Simulation summary

## BaLa2PtO5(1 1 0) surface [No. 127], top layer La, then a half layer of Ba2O2 and 2 O, from the bulk band edges
HSE06 results
remark: The ionisation energy lies outside the usual range, so it may be wrong
electron affinity (EA): -1.50 eV